Formula & Symmetry & Method & Result \\
\hline
Cs₂MgSiS₄ & Fddd & hybrid DFT (HSE06) & calculated energy band gap 4.4 eV \\
anti-La2O3-type Mg₃Sb₂(01-11) surface & - & r2SCAN+rVV10 & surface energy γ 0.5 J m⁻² \\
Y₃AsTe₃ & I4₁32 & r2SCAN+rVV10 & theoretical density 5.52 g/cm³; energy above the convex hull of competing phases 17 meV per atom; atomisation energy per atom 5.08 eV atom⁻¹ \\
Y₄Ir₂CuAg & P4/mmm & DFT (r2SCAN) & volume per atom 21 Å³ per atom \\
La₃YO₆ & Ibca & PBE0 & calculated lowest direct bandgap 5.88 eV; theoretical density 5.75 g/cm³; energy above the convex hull of competing phases 22 meV per atom \\
Co₃Ni₂BeGe₃ & P3m1 & DFT (r2SCAN) & largest local moment 1.62 Bohr magnetons; magnetisation μ0M 0.00 T; absolute spin polarisation at the Fermi level 0.00 %; min(E_non-FM) − EFM -5 meV per magnetic atom \\
Hf₉C₂N₈ & P-1 & DFT (r2SCAN) & volume per atom 12 Å³ per atom \\
spinel Cd₂SiO₄ & - & r2SCAN+rVV10 & E_f -2.0 eV atom⁻¹ \\
(CO₂)(TeF₆) & P2/m & DD-r2SCANH with spin-orbit coupling & smallest vertical gap relative to the band gap Eg, both from DD-r2SCANH 0.13 eV \\
CuBeTe₂ & P-4m2 & optB86b-vdW & E_f -0.2 eV atom⁻¹ \\
Fe₄Ni₁₈AlB₆ & Imm2 & DFT (r2SCAN) & modulus of rigidity 96 GPa; tensile modulus 253 GPa \\
Ni₄IrPd₃ & P4/mmm & DFT (r2SCAN) & magnetization M 0.7 μB/atom \\